With r²SCAN+rVV10, we obtain for H-covered GaN(101̄0) at a coverage of 12.2 H atoms/nm², starting from the clean surface (0.99 nm² cell) an E_VBM − E_vac for the upper half of the slab of -6.13 eV and a local LUMO energy in the slab's upper half (vacuum level as zero) of -2.26 eV.